Calculated properties

The adsorbed product of the step ZnEt2 → ZnEt* + Et* on clean Ru(0001) surface (surface coverage 0.99 nm⁻²) was studied in r2SCAN on r2SCAN+rVV10 geometries (remark: the product may have lower forms), where its work function with the adsorbate equals 4.60 eV.